Calculated properties

- Ni2PtFe3 (C2/m), +3% biaxial strain in the (001) plane, other dimensions held: DFT-PBE mean distance to the nearest neighbour 2.553 Å, shortest distance from Fe to its first shell of neighbours 2.530 Å, longest distance from Fe to its first shell of neighbours 2.688 Å
- ZrCe2O6 (P-3m1), +1.6% biaxial strain in the (0001) plane, other dimensions held: mBJ computed smallest direct gap 1.791 eV
- Ge2Si (I-4m2), +1% biaxial strain in the (001) plane: Tersoff (force field) energy relative to the unstrained cell 2.043 meV/atom, mean in-plane stress, positive in tension 1.492 GPa
- ZrHfN2 (P-6m2), +1% uniaxial strain along [1-100]: DFT-PBE density of states within about 0.2 eV of the Fermi level 0.267 states/eV per atom, energy relative to the unstrained cell 1.492 meV/atom, uniaxial stress, positive in tension 4.233 GPa